Computed values

r2SCAN predicts that the tantalum tin platinum telluride TaSnPt2Te8 (P2/m) (remark: doubtful: it relaxed to a cell whose proportions differ from the given one's by over 8%) has a DOS near EF (about ±0.4 eV) of 0.495 states/eV per atom.

PBEsol gives CoNi5O6 (P-3m1) (+1.2% biaxial strain in the (0001) plane) a DOS near EF (about ±0.4 eV) of 0.317 states/eV per atom, a spin polarization near EF of -61.85 %, a maximum local spin moment of 2.335 μB, an energy difference ΔE with respect to the unstrained lattice of 1.590 meV per atom and a mean in-plane stress (negative in compression) of 2.635 GPa.

LDA gives W2Ta2Ge3Si5 (Pm) (+3.6% axial strain in the [001] direction) a DOS near EF (about ±0.4 eV) of 0.258 states/eV per atom.

revPBE predicts that the ruthenium hydride RuH3 (R-3c) has a DOS near EF (about ±0.4 eV) of 0.479 states/eV per atom, a spin polarization near EF of -14.28 % and a maximum local spin moment of 0.336 μB.

PBEsol predicts that cubic rubidium copper trifluoride (lattice parameters set to RbMnF3 values) has a DOS near EF (about ±0.4 eV) of 0.388 states/eV per atom.

LDA predicts that delta3-molybdenum mononitride (+1.5% axial strain in the [0001] direction) has a DOS near EF (about ±0.4 eV) of 0.427 states/eV per atom.

vdW-DF-C09 predicts that the zirconium molybdenum telluride ZrMo3Te8 (Pm) has a DOS near EF (about ±0.4 eV) of 0.530 states/eV per atom.

PBE predicts that trilayer nickelate La-438 (remark: doubtful) has a DOS near EF (about ±0.4 eV) of 0.240 states/eV per atom, a spin polarization near EF of -36.32 % and a maximum local spin moment of 0.605 μB.

r2SCAN+rVV10 gives Cu2TeSe (P-6m2) a DOS near EF (about ±0.4 eV) of 0.338 states/eV per atom.

PBE+D3(BJ) gives PdSbI (Pca2_1) ((001) biaxial strain, ε = -1.5%) a DOS near EF (about ±0.4 eV) of 0.516 states/eV per atom, an energy difference ΔE with respect to the unstrained lattice of 2.648 meV per atom and a mean in-plane stress (negative in compression) of -1.263 GPa.

PBEsol gives the tin magnesium selenide SnMgSe2 (P4mm) (at 4 gigapascals) (remark: doubtful) a DOS near EF (about ±0.4 eV) of 0.175 states/eV per atom.

PBEsol predicts that VP2O7 (P2_1/c) ((001) biaxial strain, ε = -2.4%) (remark: doubtful) has a DOS near EF (about ±0.4 eV) of 0.317 states/eV per atom and a spin polarization near EF of 99.64 %.